Within PBEsol, a neutral arsenic-on-antimony antisite defect (AsSb) in LaYAsSb (space group R3m) (supercell size: 28 atoms) is found to have a DOS near EF (about ±0.4 eV) of 0.185 states/eV per atom.

Within GAM, BeHg2Te3 (space group Cmc21) (remark: doubtful: it includes the strain energy of another functional's geometry) is found to have a formation enthalpy of 0.09 eV atom⁻¹.

Within HSE06, a bromine substitutional on chlorine (BrCl) in a sheet of CdClI (1 in every 12 substituted) is found to have an ionization potential (IP) of 7.14 eV.

Ti3In (space group P4/mmm) was studied in SG4, where its V/N equals 17.7 Å^3/atom.

Y8C2Bi3Sb (space group Amm2) was studied in MACE-MPA-0 (machine-learned potential), where its bulk modulus B0 equals 59 GPa.

Within r2SCAN, the Ir2Co (100) surface (space group C2/m) (thickness t = 4.7 Å) is found to have a magnetic moment per atom of 0.96 Bohr magnetons per atom.

A neutral selenium vacancy defect (VSe) (site 3 of 4) in BeCd4SSe4 (space group R3m) (supercell size: 40 atoms, reference: pure elements) was studied in r2SCAN+rVV10, where its formation enthalpy equals 2.75 eV.

the Nb2CN (110) surface (space group Cmc21) (thickness t = 8.2 Å) was studied in HSE12s, where its E_vac − EF equals 2.82 eV.